Calculations on the CsCl-type NiAl Σ3 (112)[1-10] symmetric tilt boundary with Co replacing Ni (solute coverage of 1.24 nm⁻²) with r2SCAN meta-GGA (remark: the solute's site lies off the boundary plane) yield a shortest Co-Al distance of 2.44 Å, a shortest Co-Ni distance of 2.85 Å and an expansion normal to the boundary, relative to the clean one of 0.00 Å.